At the r²SCAN+rVV10 level, Sb(SH)S (Pnma, No. 62) shows an energy separation between the two highest valence bands of 0.02 eV.
At the r²SCAN with spin–orbit coupling level, CdSnSBr2 (Cmcm) shows a r2SCAN+SOC band gap of 2.51 eV. Experiment gives CdSnSBr2 (orthorhombic) a band gap of 2.72 eV.
According to DFT (r2SCAN), Mg4ZrRh5 (P4/mmm, No. 123) has a colour parameter L* of 77, a CIELAB a* (+ red, − green) of 1, a b* value of 3 and a chroma (C*ab) of 3.
At the DFT (r2SCAN) level, Ca5Sn3 (P63/mcm, No. 193) shows a colour parameter L* of 74, a CIELAB a* (+ red, − green) of -1, a b* value of -3 and a chroma (C*ab) of 3.